First-principles data

[r2SCAN on r2SCAN+rVV10 geometries] freestanding (0001)-oriented film of wurtzite ZnO (P63mc, 2 cation layers thick), 2 by 2 cell, the positive face taking up 2 F⁻ and the negative face the same number of H⁺ for every 36 Å² (remark: not checked against measurements; rough, as the bare film leaves this phase): energy change from the bare film (per pair of charges put on the faces, taking up HF, negative if favorable) = -1.132 eV
[r2SCAN + T-matrix and Boltzmann transport] diamond cubic Si, rhenium on a lattice site (ReSi), q = -1, n_def = 1 × 10²⁰ cm⁻³, no scattering by free carriers (remark: this method missed its lab check on dopants that give free carriers): lattice thermal conductivity at 300 K (free paths limited by boundaries to 20 nm) = 13.1 W/(m K), lattice thermal conductivity at 300 K (free paths limited by boundaries to 100 nm) = 24.2 W/(m K), lattice thermal conductivity at 300 K (free paths limited by boundaries to 1000 nm) = 34.4 W/(m K)
[ωB97X-D3(BJ)] gaseous SnClBr2⁺, singlet, cation of: dibromochlorotin: harmonic wavenumber (mode 1 of 6 in ascending order) = 73 cm-1, harmonic wavenumber (mode 2 of 6 in ascending order) = 95 cm-1, harmonic wavenumber (mode 3 of 6 in ascending order) = 95 cm-1, harmonic wavenumber (mode 4 of 6 in ascending order) = 277 cm-1, harmonic wavenumber (mode 5 of 6 in ascending order) = 353 cm-1, harmonic wavenumber (mode 6 of 6 in ascending order) = 458 cm-1
[HISS] m-HfO₂, phosphorus-for-oxygen substitution (PO), O site with 3 Hf ligands, mean bond length 2.08 Å, net spin moment 1 μB when the charge is 0 and 0 μB when it is -1 (remark: one charge is never the lowest (negative U)): mass-weighted displacement ΔQ between the charge states (0/-1) = 2.21 amu^½ Å, largest displacement of an atom between the charge states (0/-1) = 0.16 Å
[DFT-PBEsol] asymmetric 90° grain boundary (1 0 0)/(0 1 0) in δ-Ni2Si (remark: not checked against measurements): grain boundary energy = 0.98 J/m²
[r2SCAN ΔSCF on r2SCAN+rVV10 geometries] AlN(0001) with 0.75 ML NH₂ and 0.25 ML NH₃ together capping every top Al atom, Cl atom (bonded to Zr; accepting an H bond from N; one of 4 alike) of intact adsorbed ZrCl4, at a coverage of 1.00/nm² (remark: its lab check passed, but had no case like this; the slab has an unscreened polarization field; the slab's own field lowers the top's lines by roughly 0.55 eV against the substrate's): core-level Cl 2p3/2 binding energy (from the vacuum level of the adsorbate-free surface, calibrated to one measured line) = 201.50 eV
[r2SCAN+rVV10] silicon-rich hydrogenated amorphous silicon nitride (SiN:H) with 13% H (modelled as Si52N56H16), reaction Si-N + HF → Si-F + H-N of one molecule with one Si-N bond, at one 1.71 Å bond picked as typical, with the attacked Si bonded to 1 H and 3 N, and the leaving N to 3 Si at angles of 115° and 118° to the bond, before the molecule comes (remark: the glass is a bond-switching model): Bader charge of the attacked Si = 3.00 e, Bader charge of the leaving N = -2.34 e
[DFT (r2SCAN)] w-AlN with Ca at 12.5% of the metal sites and charge-balancing vacancies at 4.17% of the N sites, no applied stress, one SQS realization with cell contents Al₄₂Ca₆N₄₆ (remark: not checked against measurements): lattice constant a = 3.182 Å, lattice constant c = 5.018 Å
[r2SCAN+rVV10] Hf(NEtMe)4 adsorbed on TiN(111), with a full layer of O in the places of the next N, and H on one O in three, molecular adsorption, coverage 0.62 nm⁻² (remark: not checked against measurements; an idealized termination; at best metastable, as a reacted form is lower in r2SCAN+rVV10): adsorption energy (negative if bound) = -1.15 eV
[harmonic transition-state theory on optB88-vdW//rev-vdW-DF2] NH₂(ads) → NH(ads) + H(ads) on Si-terminated TaSi₂(101̄2) (remark: the same calculation in rev-vdW-DF2 missed its lab check on barriers; the surface itself rearranges): log10 of the forward rate constant in s⁻¹ (200 °C) = 1.5, log10 of the forward rate constant in s⁻¹ (300 °C) = 3.5, log10 of the forward rate constant in s⁻¹ (400 °C) = 5.0, log10 of the backward rate constant in s⁻¹ (300 °C, per site at unit coverages) = -0.3
[DFT (r2SCAN)] amorphous mixed oxide of indium, gallium and zinc in the atomic proportions 1:2:1, O atom (bonded to 2 Ga and 1 Zn; 3.67 Å from the defect) at an O vacancy holding one H (charge -1; as H on metal; the missing O was bonded to 1 In, 2 Ga and 1 Zn; nearest metals Ga at 1.8 Å, In at 2.0 Å, In at 2.2 Å, Zn at 2.5 Å and In at 3.2 Å) (remark: not checked against measurements; a learned potential made the glass; the structure isn't a minimum in HSE06; metals trap two of the electrons, and in HSE06 such forms are almost never as stable as charge +1; without the cell's charged background, about 0.2 eV higher per unit of positive charge; with the core hole its sign may differ): initial-state O 1s binding-energy shift (relative to its element's mean in the defect-free film) = -0.44 eV, initial-state O 1s binding-energy shift (relative to the same atom without the defect) = -0.27 eV
[harmonic transition-state theory on rev-vdW-DF2] SiIN(CH₃)₂(ads) → N(CH₃)₂(ads) + SiI(ads) on C54-phase TiSi₂(111) with Si termination (remark: this method missed its lab check on barriers; a lower minimum than the products' lies just after the saddle): log10 of the backward rate constant in s⁻¹ (300 °C, per site at unit coverages) = 9.3